Computed values

crystal, space group, system, functional, remark, result
zirconium interstitial in amorphous MoN, -, "seeded in the largest open-volume sites and relaxed, site-averaged", r2SCAN, a learned potential made the glass, Bader charge of Zr (at the easiest hop's saddle) 2.13 e; Bader volume of Zr (at the easiest hop's saddle) 11.6 Å³; magnetic moment of Zr (at the easiest hop's saddle) 0 μB; distance from Zr to its nearest atom (at the easiest hop's saddle) 2.09 Å
amorphous InGaZnO4 capped with amorphous HfO2, -, O atom (bonded to 1 Zn at 2.06 Å and 3 In at 2.12 to 2.18 Å; 5.3 Å from the defect's centre; 4.7 Å into the amorphous InGaZnO4 from the other interface) at an O vacancy (charge +2; 6.3 Å into the amorphous InGaZnO4 from the interface) in a stack, HSE06 ΔSCF, atoms' shifts narrowly missed their lab check; one small model of the interface; includes a wider rearrangement of the stack; atoms move off their sites, core-level O 1s binding-energy shift (relative to the same atom without the defect) 1.10 eV
SnF4 bulk, I4/mmm, etch reaction SnF4(s) + 4 NH3(g) → Sn(NH2)4(g) + 4 HF(g), HSE06-D3(BJ)//r2SCAN+rVV10, only r2SCAN+rVV10 has a lab check's verdict, overall reaction energy per atom removed 3.65 eV
Mo3Si, "Pm-3n, #223", "Rh substituting for Mo, element-rich limits at μi = μi(pure element) or where a vacancy formation energy reaches zero, other compounds neglected", PBEsol on r2SCAN geometries, not checked against measurements, "solution energy (Mo-rich, Rh from bulk Rh) 0.72 eV; solution energy (Si-rich, Rh from bulk Rh) 0.22 eV"